First-principles data

[PBEsol+D3] ordered SnS₀.₅Se₁.₅ in C2/m (remark: doubtful): hole effective mass (harmonic mean over directions) = 0.705 m₀
[LDA] WMo3O8 in P-6m2, -1% uniaxial strain along [1-100]: hole effective mass (harmonic mean over directions) = 0.527 m₀
[r2SCAN] ordered Sn₀.₁Si₀.₄Ge₀.₅ in I4̄m2: hole effective mass (harmonic mean over directions) = 0.136 m₀, Voigt–Reuss–Hill shear modulus = 56.22 GPa, E_VRH = 135.7 GPa, elastic modulus C11 = 160.7 GPa, elastic modulus C12 = 21.62 GPa
[PBEsol] Al₂Ga₄InYN₈ in Pm, +1.2% uniaxial strain along [100]: hole effective mass (harmonic mean over directions) = 0.852 m₀, strain energy per atom = 1.142 meV atom⁻¹, stress along the uniaxial loading direction (positive for tension) = 2.567 GPa
[GFN1-xTB (tight binding)] AlB₃N₄ in Imm2, at 2 GPa (remark: doubtful: it relaxed to a cell whose proportions differ from the given one's by over 8%): hole effective mass (harmonic mean over directions) = 1.340 m₀
[PBE] AsFeO₃ in R3m: hole effective mass (harmonic mean over directions) = 1.470 m₀, largest atomic spin magnetic moment = 3.760 Bohr magnetons
[PW91] CuNa₃I₄ in P4̄3m (remark: doubtful): hole effective mass (harmonic mean over directions) = 2.507 m₀
[PBEsol] Cu₂AgI₃ in I4̄m2: hole effective mass (harmonic mean over directions) = 0.361 m₀